Computed values

β-Sn3N4 [P63/m] was studied in r2SCAN (remark: doubtful: it includes the strain energy of another functional's geometry), where its heat of formation equals 0.21 eV/atom.

A sheet of r-BN [R3m] (2 layers) was studied in LDA (remark: doubtful), where its ionization potential equals 6.28 eV.